DFT results

formula	symmetry	case	method	remark	result
InGaZnO4 in the amorphous phase	-	O atom (neighbours Zn at 1.97 Å (which has 4 O), Zn at 1.98 Å (5 O), Zn at 1.98 Å (4 O), Zn at 2.02 Å (4 O); 3.22 Å from the defect) at an O vacancy holding one H (charge 0; as H on metal; the missing O was bonded to 2 Ga and 1 Zn; nearest metals Ga at 1.9 Å, Zn at 2.5 Å, Ga at 2.9 Å, Ga at 3.0 Å and In at 3.6 Å)	HSE06 on r2SCAN geometries	a learned potential made the glass; this form is never the stable one in HSE06	atomic s spin population ρs in the PAW sphere 0.006 electrons; p-orbital spin population in the atom's PAW sphere 0.050 electrons
amorphous HfO2 with 6.7 OH per nm²	-	reaction [C4H4N]* + HfCp(NMe2)3 → NMe2* + [C4H4N]Hf(C5H5)(NMe2)2 (HfCp(NMe2)3 = (cyclopentadienyl)tris(dimethylamido)hafnium) at a full inhibitor layer of pyrrole (bound by pyrrole + OH* → C4H4N* + H2O; 3.3 per nm²), less one molecule per cell,, 1.19 nm² cell, gas at 10 Pa	transition-state theory on rev-vdW-DF2//r2SCAN+rVV10	not checked against measurements; from a constrained structure, not a true saddle; one patch of a glass that a learned potential made; with estimated vibrations	lg(r_net / s⁻¹) per site, competing pathways excluded, T = 150 °C -6.2; lg(r_net / s⁻¹) per site, competing pathways excluded, T = 250 °C -5.9; lg(r_net / s⁻¹) per site, competing pathways excluded, T = 350 °C -5.7
gas-phase reaction Al(CF3)Cl2 → Al(CF3)Cl + Cl	-	-	ωB97M-V//PBE0-D3(BJ)	not checked against measurements	bond-breaking enthalpy at 298 K 491.0 kJ/mol; ΔGr at 298 K and 1 bar 452 kJ/mol; ΔGr at 500 K and 1 bar 424 kJ/mol; ΔGr at 700 K and 1 bar 397 kJ/mol
4H-silicon carbide	P6_3mc, hexagonal	B in an interstitial position, 4H polytype, charge 0, spin 1/2, about Cs symmetry, nucleus: C with 1 B at 1.39 Å and 2 Si at 1.77 Å, with the most spin	r2SCAN on HSE06 geometries	this charge is never the stable one	site spin magnetisation (Voronoi-cell integration) 0.456 electrons